When an N atom (bonded to 2 C and Si, and to Mo of the surface; one of 2 alike) of intact adsorbed SiMe2(NMe2)2 on clean Mo(110) surface (θ = 0.89 nm⁻²) is calculated with r²SCAN+rVV10 (remark: at best metastable, as a reacted form is lower), the bond distance R(N–C) is 1.49 Å, the bond distance R(N–Si) is 1.80 Å, the N(adsorbate)-Mo(surface) bond distance is 2.42 Å and the height above the topmost non-hydrogen atom of the adsorbate-free surface is 2.6 Å.
When an N atom (bonded to C and N, and to Al of the surface) of intact adsorbed 1,2,4-triazole on a-Al2O3 functionalized with OH at 7.2 groups/nm² (θ = 0.90 nm⁻²) is calculated with r²SCAN+rVV10 (remark: one small patch, and a learned potential made the glass; the surface is metastable, as it has a lower form), the bond distance R(N–C) is 1.33 Å, the interatomic distance between bonded N atoms is 1.35 Å, the N(adsorbate)-Al(surface) bond distance is 2.02 Å and the height above the topmost non-hydrogen atom of the adsorbate-free surface is 0.0 Å.